Computed values

the gas-phase dissociation P(CF3) → P + CF3 by CCSD(T)//ωB97X-D3(BJ) (remark: not checked against measurements) → bond dissociation energy at 0 K 2.54 eV
RuCl4* + BH2* → RuCl3* + BH2Cl* on Ru(0001) by rev-vdW-DF2 (remark: this method puts whole depositions too far uphill) → reaction energy (each species adsorbed separately) 0.39 eV
bare TiN(100), C atom (bonded to H, 2 C and Hf; one of 5 alike) of intact adsorbed HfCp(NMe2)3, coverage 0.86 per nm² by r2SCAN ΔSCF on r2SCAN+rVV10 geometries (remark: its lab check passed, but had no case like this; the hole is probably overscreened in this small cell; a charge-transfer final state, so the main line may lie higher) → core-level C 1s binding energy (from the Fermi level, calibrated to one measured line) 285.55 eV
zincblende gallium(III) arsenide, As_i center, charge 0, spin 1/2, about Cs symmetry, nucleus: Ga with 4 As at 2.44 to 2.46 Å, 5.6 Å from the atom with the most spin, mean of 2 alike by HSE06 hybrid DFT (remark: the isotropic part lacks core polarization) → isotropic ⁶⁹Ga hyperfine coupling a 32.0 MHz, axial ⁶⁹Ga hyperfine coupling b (A∥ = a + 2b) 3.93 MHz
Ru2P (diruthenium phosphide) in Pnma by rev-vdW-DF2 (remark: has imaginary modes) → shortest P-Ru distance 2.273 Å, shortest Ru-Ru distance 2.729 Å
bixbyite indium(III) oxide, N_O center, Q = +3, S = 1, ~C1 by HSE06 hybrid DFT (remark: such values missed their lab check; not corrected for spin contamination) → zero-field splitting D (spin-spin part only) 35413 MHz, size of the zero-field splitting E (spin-spin part only) 285 MHz
the gas-phase reaction TiCp2Cl2 + HF → TiCpFCl2 + CpH by ωB97M-V//PBE0-D3(BJ) (remark: not checked against measurements) → reaction enthalpy at 298 K -48.2 kJ/mol, Gibbs energy of reaction at 298 K and 1 bar -64 kJ/mol, Gibbs energy of reaction at 500 K and 1 bar -75 kJ/mol, Gibbs energy of reaction at 700 K and 1 bar -85 kJ/mol
tBuNH2 adsorbed on bare α-Al2O3(0001), adsorbed as the whole molecule, 0.73 per square nanometre by ωB97M-V//r2SCAN+rVV10 → adsorption energy (negative if bound) -2.24 eV
near-interface Ge dangling bond with three Ge back-bonds at GeO2/Ge(001), 1.5 Å into the Ge from interface 2, total charge 0, reaction: Ge-H → bare Ge + H in a nearby bond by r2SCAN meta-GGA (remark: one path at one site in one model; may include a change elsewhere in the stack; more than one step, with one saddle converged; the products have a lower arrangement; not checked against measurements) → reverse barrier 0.49 eV
bare tungsten(110), tetrakis(dimethylamido)hafnium adsorbed on a full inhibitor layer of p-toluidine (bound by toluidine → C7H8N* + ½ H2; 2.0 per nm²), A = 1.48 nm², P = 10 Pa by transition-state theory on optB88-vdW//r2SCAN+rVV10 (remark: not checked against measurements; with estimated vibrations) → log10 of the equilibrium fractional coverage by the intact molecule, ignoring reactions (250 °C) -5.3
YSi (yttrium monosilicide) in Cmcm, Va_Y center by DFT (PBEsol) (remark: the same calculation in r2SCAN missed its lab check on diffusion in compounds; a lower path may exist) → migration barrier (along b) 2.67 eV, activation energy of diffusion, formation plus migration (along b, stoichiometric crystal at 300 °C) 4.93 eV
amorphous In-Ga-Zn oxide (In:Ga:Zn = 1:3:2), Ga atom (bonded to 4 O; 3.62 Å from the defect) at interstitial H (charge +1; as a hydroxyl; nearest metals Ga at 2.5 Å, Ga at 2.6 Å, In at 2.9 Å, In at 3.3 Å and Zn at 3.5 Å) by LAK on r2SCAN geometries (remark: such values missed their lab check; a learned potential made the glass) → quadrupole coupling C_Q of ⁷¹Ga -14.9 MHz
amorphous In-Ga-Zn oxide (In:Ga:Zn = 2:1:3), O atom (neighbours Ga at 1.92 Å (which has 5 O), Zn at 1.98 Å (5 O), Zn at 1.98 Å (4 O), Ga at 2.14 Å (4 O); 2.7 Å from the defect) at an O vacancy (charge 0; the missing O was bonded to 1 In, 1 Ga and 2 Zn; nearest metals Ga at 1.7 Å, In at 1.9 Å, Zn at 2.0 Å, Zn at 2.6 Å and Ga at 2.8 Å) by r2SCAN meta-GGA (remark: such values missed their lab check; a learned potential made the glass; it may ionize in a larger cell) → quadrupole coupling C_Q of ¹⁷O 2.88 MHz, field-gradient asymmetry η 0.20
amorphous In-Ga-Zn oxide (In:Ga:Zn = 2:1:2), O atom (bonded to 2 In and 1 Ga; 3.25 Å from the defect) at an O vacancy holding one H (charge +1; as H on metal; the missing O was bonded to 2 In, 1 Ga and 1 Zn; nearest metals Zn at 1.9 Å, In at 2.2 Å, Ga at 2.4 Å, In at 2.6 Å and Zn at 3.1 Å) by LAK on r2SCAN geometries (remark: such values missed their lab check; a learned potential made the glass) → quadrupole coupling C_Q of ¹⁷O 4.90 MHz
h-BN in P63/mmc, interstitial H, at the measured lattice, charge +1, C3v symmetry, local vibrational mode: the only one, mainly a stretch of N-H by DFT (PBEsol) → harmonic wavenumber 3001 cm-1
In-Ga-Zn oxide (amorphous, 3:1:2 metal atomic ratio), In atom (bonded to 6 O; 3.58 Å from the defect) at an O vacancy holding two H (charge +2; as one H on metal and a hydroxyl; the missing O was bonded to 1 In, 1 Ga and 2 Zn; nearest metals Zn at 1.7 Å, Ga at 2.0 Å, Zn at 2.1 Å, In at 3.0 Å and Ga at 3.4 Å) by HSE06 on r2SCAN geometries (remark: such values missed their lab check, which had only other elements; a learned potential made the glass; includes a lasting rearrangement of the glass; the sign means little, as η is near 1) → quadrupole coupling C_Q of ¹¹⁵In 322 MHz
a-C:H network whose H atomic fraction is 36% (represented by C96H54), one He atom, deepest energy well in a single cell, centered 2.48 Å from the closest atom of the undisturbed matrix, with a closest contact of 2.50 Å between He and H by r2SCAN+rVV10 (remark: not checked against measurements; the glass is a bond-switching model) → solution energy (from the free gas, negative if bound) -0.02 eV, zero-point correction to the solution energy 0.02 eV
the aqueous conversion of [HfF3(H2O)5]⁺ (dodecahedral, singlet) to [HfF3(H2O)4]⁺ (capped trigonal prismatic, singlet), balanced by liquid water by LC-ωPBE-D3(BJ)/SMD//B3LYP-D4 with no outer waters (remark: not checked against measurements; a structure keeps a stray imaginary mode) → standard Gibbs energy change at 25 °C -4.2 kJ/mol
adsorbed cyclo[CH2CH2CH2CHCHCH] on the Si-terminated tetragonal WSi2(112) surface by rev-vdW-DF2 (remark: this method missed its lab check) → formation energy (against CH4(g) and H2(g)) 4.32 eV
surface step CH3CH* + O* → CH2CH* + OH* on the (110) face of molybdenum by rev-vdW-DF2 (remark: not checked against measurements) → reaction energy (each species adsorbed separately) 0.44 eV
gaseous hydroxytrimethylsilane (SiMe3(OH)), Si atom (bonded to O and 3 C), free molecule by PBEsol ΔSCF on r2SCAN+rVV10 geometries → core-level Si 2p3/2 binding energy (from the vacuum level, calibrated to one measured line) 106.46 eV, core-level Si 2p3/2 binding-energy shift (relative to Si bonded to 4 H in gaseous SiH4) -0.64 eV
gas-phase negative ion formation via e⁻ + IrFCl2 → IrCl2⁻ + F by B2GP-PLYP-D3(BJ)//ωB97X-D3(BJ) (remark: not checked against measurements) → thermochemical threshold energy at 0 K 0.12 eV
CN(ads) → C(ads) + N(ads) on Rh(111) by optB88-vdW//rev-vdW-DF2 (remark: not checked against measurements) → reaction energy (each species adsorbed separately) -0.36 eV
CH3N(CH3)CHCHN(CH3)CH3 on Co(0001) by r2SCAN+rVV10//rev-vdW-DF2 (remark: the same calculation in rev-vdW-DF2 missed its lab check) → adsorption energy (negative if bound) -2.21 eV, formation energy (against CH4(g), NH3(g) and H2(g)) 5.48 eV
gas-phase reaction MoO2Br2 → MoO2Br + Br by rev-vdW-DF2//PBE0-D3(BJ) (remark: not checked against measurements) → reaction enthalpy at 298 K 369.6 kJ/mol
gaseous SiHF2, name: difluorosilyl radical by ωB97M-V//ωB97X-D3(BJ) → change in the cation's energy on relaxing from the neutral's geometry -1.26 eV, change in the anion's energy on relaxing from the neutral's geometry -0.63 eV
SnCl2 + Si2H6 → Sn(SiH3)Cl + SiH3Cl (silylation, gas phase) by PW6B95-D3(BJ)//ωB97X-D3(BJ) (remark: not checked against measurements) → reaction enthalpy at 298 K 47.8 kJ/mol
Zn-substituted polar orthorhombic Hf0.5Zr0.5O2 with Zn on 3.12% of cation sites and 1.56% of the O sites vacant to compensate it, film orientation (001), -2% biaxial strain, Zr16Hf15ZnO63 simulation cell, one quasi-random structure by r2SCAN meta-GGA (remark: not checked against measurements) → mean static permittivity (at fixed strain) 22.6, static permittivity normal to the film (at fixed strain) 25.7, mean optical permittivity 4.85, static permittivity along the long axis a (at fixed strain) 19.3, static permittivity along b (at fixed strain) 22.9, static permittivity along the polar axis c (at fixed strain) 25.7
gas-phase RuF2Cl2 fragmenting into RuF2Cl and atomic chlorine by r2SCAN-D4//ωB97X-D3(BJ) (remark: not checked against measurements; a ground state's spin is unsure) → bond dissociation energy at 0 K 2.50 eV
low-cristobalite SiO2(101) (single-silanol coverage: 4.9 nm⁻²), band of the Si-O stretch of O bonded to Hf and Si (mixed with the Hf-O stretch of O bonded to Hf and Si; one mode per cell) at the reacting site before the step Hf-O-H* + ZrCl4 → Hf-O-ZrCl3* + HCl (earlier: HfCl4 binds at O-H and loses Cl as HCl, then H2O replaces the grafted group's Cl with OH, releasing HCl (three times)), slab model with a cell area of 1.6 nm² by rev-vdW-DF2 (remark: such values missed their lab check in r2SCAN+rVV10) → harmonic wavenumber 1021 cm-1
pyrrole adsorbed on bare CoSi2(111), ending in a Si-Co-Si trilayer, coverage 0.91 per nm², intact by rev-vdW-DF2 (remark: not checked against measurements) → adsorption energy (negative if bound) -0.76 eV
the gas-phase dissociation Si(iBu)Cl3⁻ → SiCl3⁻ + iBu by ωB97M-V//ωB97X-D3(BJ) (remark: not checked against measurements) → dissociation energy at 0 K 1.22 eV